Computed values

We ran RPBE on r2SCAN geometries on one impact of a neutral 25 eV Br atom on Br-terminated Si(100)-(2×1) (one Br per dimer atom) (incidence normal to the surface, impact site 0.1 Å from the uppermost Si atom, passing 0.77 Å from Br sitting 2.1 Å above the top and 0.10 Å from Si sitting at the top, target at 0 K) (remark: not checked against measurements; one trajectory, not a mean) and found that its lasting energy change (of the relaxed slab holding the Br and whatever left it, at rest, over the untouched slab and the free projectile) is 4.84 eV.
We ran RPBE on r2SCAN geometries on one impact of a neutral 25 eV Ar atom on bare monoclinic HfO2(-111) (incident at 55° from the normal, on a line that passes 1.80 Å from Hf 1.2 Å below the top and 1.58 Å from O 0.4 Å below the top, slab at 0 K) (remark: not checked against measurements; one trajectory, not a mean) and found that its lasting energy change (of the relaxed slab and whatever left it, at rest, over the untouched slab and the free projectile) is 1.18 eV.